Computed values

formula, space group, system, theory, remark, result
baddeleyite-type HfO2, -, "Hf monovacancy (V_Hf), total magnetic moment 1 μB for q = -1 and 0 μB for q = -2, metastable configuration at q = -2", DFT-r2SCAN, "one charge is never the lowest (negative U); one vibration describes it poorly; the host also self-traps holes; from an extrapolated curve; such barriers missed their lab check, and real ones can be far lower", "ΔEb for hole capture, q = -2 (classical, from potential energy curves along the configuration coordinate) 0.01 eV; Marcus barrier for hole capture in charge state -2 0.00 eV"
β-Ga2O3, C2/m, "substitutional Cu on the Ga site (Cu_Ga), Ga site with 6 O ligands, mean bond length 2.00 Å, net spin moment 3 μB when the charge is +1 and 2 μB when it is 0", DD-r2SCAN, "the carrier changes its orbital on the way; from an extrapolated curve; such barriers missed their lab check, and real ones can be far lower", "classical thermal barrier for electron capture from the 1D configuration-coordinate model, starting charge state +1 1.86 eV"